{"formula": "bare RuAl(110)", "case": "surface Ru atom (bonded to 6 Al and 4 Ru, and to 2 C of the adsorbate; 0.2 Å above the adsorbate-free surface's top heavy atom) beside intact adsorbed thiophene, coverage 1.00 per nm²", "xc": "r²SCAN ΔSCF on r²SCAN+rVV10 geometries", "remark": "its lab check passed, but had no case like this; at best metastable, as a reacted form is lower", "Ru 3d5/2 CLS relative to the substrate component [eV]": 0.31, "initial-state part of BE(Ru 3d5/2) − BE(substrate Ru 3d5/2) [eV]": 0.32, "final-state contribution to the Ru 3d5/2 core-level shift relative to the substrate peak [eV]": -0.01}